We ran HSE on ordered CdS0.5Te0.5 in I-42d and found that its shear modulus (Hill average) is 16.46 GPa, its Young's modulus (Hill average) is 44.35 GPa, its elastic constant C11 is 61.36 GPa, its elastic constant C12 is 41.73 GPa, its elastic constant C13 is 42.16 GPa and its elastic constant C33 is 61.05 GPa. When Sr3PbTe4(110) in P4/mmm (16.4 Å thick film) is calculated with GGA-PBEsol, the electron affinity is 3.16 eV. We ran HSE12 on a (100)-oriented film of platinum monoboride (PtB) (film thickness ~8 Å) and found that its density of states within about 0.2 eV of the Fermi level is 0.384 states/eV per atom. When YGeBi in Cmcm is calculated with r2SCAN+rVV10+SOC, the density of states within about 0.2 eV of the Fermi level is 0.314 states/eV per atom. When KAuCl2(100) in C2/m (16.3 Å thick film) is calculated with HISS+SOC, the ionization potential is 7.57 eV. When titanium monosilicide (TiSi) in Cmmm is calculated with r2SCAN+rVV10, the density of states within about 0.2 eV of the Fermi level is 0.519 states/eV per atom and the mean Fermi velocity is 4.672 10⁵ m/s. When GeSeTe in I212121 is calculated with optB86b-vdW (remark: doubtful: it includes the strain energy of another functional's geometry), the energy of formation is -0.09 eV per atom. When AgIn4(001) in I4/m (4.9 Å thick film) is calculated with HSE (remark: doubtful), the density of states within about 0.2 eV of the Fermi level is 0.594 states/eV per atom. We ran r²SCAN on an arsenic atom occupying a sulfur lattice site (site 5 of 8) in MgCd4Zn3S8 in P3m1 (substituted fraction x = 1/24) and found that its lattice constant a is 3.993 Å, its lattice constant c is 26.57 Å, its mean distance from the doped site to its 4 nearest neighbours is 2.523 Å and its change in volume per atom is 0.523 %. When LaRhPdIn2 in P4/nmm is calculated with GGA-PBEsol, the volume is 21.9 Å³ per atom. We ran HSE on a two-dimensional (2D) nanosheet of Ta3Mo3S5NSe6 (dopants on nearby sites) (remark: doubtful: it includes the strain energy of another functional's geometry) and found that its interaction energy of the pair (negative for attraction) is -0.898 eV. When neutral lanthanum on the indium site in CaLaRh4In2 in P-6m2 (supercell size: 32 atoms) is calculated with r²SCAN, the density of states within about 0.4 eV of the Fermi level is 0.627 states/eV per atom. We ran sX-LDA on FrAuSe(100) in Cmcm (7.3 Å thick film) and found that its computed smallest direct gap is 2.070 eV. When Pt3Al2 in P63/mmc is calculated with OFR2 (remark: doubtful: it includes the strain energy of another functional's geometry), the energy of formation is -0.87 eV per atom. When Zn2Al3MnS8 in R-3m is calculated with GGA-PBEsol, the net moment is 0.15 μB per atom. We ran GGA-PBEsol on Au7Cu2(10-10) in P-62m (20.0 Å thick film) and found that its density of states within about 0.2 eV of the Fermi level is 0.280 states/eV per atom. We ran GGA-PBEsol on Lu3Sc3In2O in Fmm2 and found that its energy of formation is -0.94 eV per atom. When a (100)-oriented film of CoZnSn (slab thickness of about 10 Å, indexed in the ordered cell, Co atoms nearest the surface replaced with Mn) is calculated with GGA-PBEsol, the mean distance to the nearest neighbour is 2.470 Å, the height between the outermost atoms is 8.887 Å and the distance from a replaced site to the nearest atom of the rest of the film is 2.449 Å. We ran GGA-PBEsol on CaPd4Ga6 in P-6m2 and found that its elastic constant C33 is 136.9 GPa, its elastic constant C44 is 37.48 GPa and its Poisson's ratio (Hill average) is 0.399. When Cs3H2F(100) in I4/mmm (4.3 Å thick film) is calculated with HSEsol, the computed band gap is 3.14 eV. We ran r²SCAN on neutral nickel on the arsenic site (site 2 of 3) in Ca2Pd3NiAs4 in P-4m2 (supercell size: 30 atoms) and found that its density of states within about 0.4 eV of the Fermi level is 0.524 states/eV per atom. When the (110) surface of Al2SSe2 in Imm2 (10.8 Å film) is calculated with SCAN (remark: doubtful: it includes the strain energy of another functional's geometry), the surface energy is 0.51 J/m². We ran PET-OMat-S (machine-learned potential) on a neutral vacant niobium site (site 1 of 4) in TaNb2CN2 in P3m1 (48-atom supercell, elemental reference states) and found that its defect formation energy is 3.21 eV. When Te substituting for Se (site 2 of 3) in Ba2GeSe4 in P21/m (1 in 16) is calculated with GGA-PBEsol, the substitution energy is 0.55 eV.